First-principles data

| formula | symmetry | system | theory | remark | result |
|---|---|---|---|---|---|
| Ru-Ni-Al compound Ru$_5$Ni$_2$Al$_7$ | No. 123 | - | DFT-HSE06 | - | incompressibility 205 GPa |
| MgHfPt2Bi2 | I-42d | (110) surface, 9.1 Å film | DFT-HSE06 | doubtful: it includes the strain energy of another functional's geometry | E$_{surf}$ 1.10 J m-2 |
| Ir-Au-Rh compound Ir$_{13}$AuRh$_2$ | No. 8 | dopants on nearby sites | HSEsol | doubtful: it includes the strain energy of another functional's geometry | pair interaction energy (negative = attractive) -0.106 eV |
| Zn$_2$SeTe | No. 8 | - | MACE-MPA-0+D3(BJ) (machine-learned potential) | - | lowest zone-center optical phonon frequency (negative if imaginary) 40.36 cm^-1 |
| Y-Ir-Ga compound Y$_4$Ir$_4$Ga | No. 12 | neutral yttrium vacancy (V$_{Y}$) (6-fold site), 27-site supercell, all Δμ = 0 relative to the elemental phases | r2SCAN+SOC | doubtful: it includes the strain energy of another functional's geometry | formation enthalpy 4.05 eV |
| PtNb$_2$Te$_6$ (platinum niobium telluride) | No. 12 | - | DFT-HSE06 | - | calculated bandgap energy 0.00 eV |
| Pd-Cu-Sn compound Pd$_{12}$CuSn$_3$ | No. 123 | substitutional bismuth on the tin site (Bi$_{Sn}$) (site 1 of 2), 1 out of 6 | DFT-PBEsol | - | substitution energy 1.07 eV |
| SrMn$_2$Sb$_2$ (strontium manganese antimonide) | No. 164 | substitutional tellurium on the antimony site (Te$_{Sb}$), 1 out of 12 | TM | - | calculated gap between the highest occupied and lowest unoccupied levels 0.000 eV |
| TiCu$_2$Sb (titanium copper antimonide) | No. 123 | neutral titanium vacancy (V$_{Ti}$), 32-site supercell, all Δμ = 0 relative to the elemental phases | SG4 | doubtful: it includes the strain energy of another functional's geometry | formation enthalpy 1.68 eV |
| SrSiV$_2$O$_8$ (10$\bar{1}$0) | No. 147 | 4.6 Å thick layer | WC | - | ionization energy 7.29 eV |
| CdHgZnS3 | P21 | (100) surface, 12.0 Å film | DFT (LDA) | - | electron affinity (EA) 4.68 eV |
| Lu-Sn compound LuSn$_2$ | - | (001) surface slab, ≈8 Å thick, Lu → Sc substitution at the outermost Lu sites | r2SCAN+SOC | - | electronic DOS in a window of about ±0.2 eV centered on the Fermi energy 0.499 states/eV per atom |
| Mg$_4$ZnSe$_5$ (magnesium zinc selenide) | No. 160 | (11$\bar{2}$0) slab, 8.3 Å thick layer | DFT-HSE06 | - | ionization energy 6.72 eV |
| Ga2SeS | P2/m | sheet, 2 layers | rVV10 | - | electron affinity (EA) 4.53 eV |
| hexagonal Ti$_5$Si$_3$ | - | - | rVV10 | - | electronic DOS in a window of about ±0.4 eV centered on the Fermi energy 0.724 states/eV per atom |
| Y$_2$ScN$_3$ (yttrium scandium nitride) | No. 36 | substitutional cadmium on the scandium site (Cd$_{Sc}$), Cd doping level: 25% | DFT-r2SCAN | - | lattice parameter a 11.88 Å; unit-cell parameter b 6.766 Å; cell length c 4.801 Å; mean dopant-site bond length (CN = 4) 2.353 Å; per-atom volume change ΔV/V$_0$ 1.006 % |
| TiCl$_2$ (titanium chloride) | No. 160 | free-standing 2D crystal, 2L | r2SCAN+D3(BJ) | - | ionization energy 4.37 eV |
| Ge$_7$SSe$_2$Te$_4$ | No. 8 | neutral germanium on the tellurium site (Ge$_{Te}$) (site 4 of 4), 42-site supercell, all Δμ = 0 relative to the elemental phases | DFT (LDA) | doubtful: it includes the strain energy of another functional's geometry | formation enthalpy 1.66 eV |
| AcCoOsO$_6$ (actinium cobalt osmium oxide) | No. 149 | neutral hydrogen interstitial defect (H$_{i}$), 27-site supercell, all Δμ = 0 relative to the elemental phases | DFT-r2SCAN | - | formation enthalpy -0.53 eV |
| Ti$_2$V$_2$CN$_3$ (11$\bar{2}$0) | No. 166 | 7.4 Å thick layer | DFT-HSE06 | - | electronic DOS in a window of about ±0.2 eV centered on the Fermi energy 0.276 states/eV per atom |
| Sn$_5$Si$_7$ (tin silicide) | No. 25 | substitutional arsenic on the silicon site (As$_{Si}$) (site 3 of 7), 1 out of 14 | r2SCAN+rVV10 | - | calculated gap between the highest occupied and lowest unoccupied levels 0.000 eV |
| BaCaBiBr (barium calcium bismuth bromide) | No. 166 | (10$\bar{1}$1) slab, 4.5 Å thick layer | DFT-HSE06 | - | electron affinity (EA) 2.56 eV |
| CrIr5 | P-62m | - | optB86b-vdW | doubtful: it includes the strain energy of another functional's geometry | formation energy -0.10 eV/atom |
| Ir-Co-Al compound Ir$_2$CoAl$_3$ | No. 123 | neutral cobalt vacancy (V$_{Co}$), 24-site supercell, all Δμ = 0 relative to the elemental phases | DFT-PBEsol | - | formation enthalpy 1.32 eV |
| Mg2Pt9Sn | P4/mmm | neutral Pt vacancy (site 1 of 4), 24-atom cell | optPBE-vdW | - | electronic DOS in a window of about ±0.4 eV centered on the Fermi energy 0.736 states/eV per atom |
| Pt2Pd4GeSi2 | P1 | neutral Si vacancy (site 2 of 2), 27-atom cell | DFT-r2SCAN | - | mean outward NN displacement Δr around the defect -0.023 Å; largest host-atom relaxation distance 0.776 Å |
| WMo4S4Se6 | Cm | - | rVV10 | - | formation energy -0.72 eV/atom |
| In2Sb2TeS5 | Cm | - | rVV10 | - | m$_e$* 0.35 mₑ |
| Y$_3$AlN (yttrium aluminum nitride) | No. 221 | substitutional silicon on the aluminum site (Si$_{Al}$), 1 out of 8 | OFR2 | - | electronic DOS in a window of about ±0.4 eV centered on the Fermi energy 0.424 states/eV per atom |
| AgSeF$_5$ | No. 9 | substitutional oxygen on the fluorine site (O$_{F}$) (site 5 of 5), 1 out of 20 | DFT-PBEsol | - | lattice parameter a 8.447 Å; unit-cell parameter b 6.661 Å; cell length c 8.347 Å; average distance from the impurity site to its closest neighbour 1.742 Å; per-atom volume change ΔV/V$_0$ -0.577 % |
| Zr-Ru-Al compound ZrRuAl | No. 189 | - | DFT-r2SCAN | - | volume 17.0 Å³/atom |
| LaYAu4 | P4/mmm | (110) surface, 10.6 Å film | r2SCAN+rVV10 | - | work function 3.38 eV |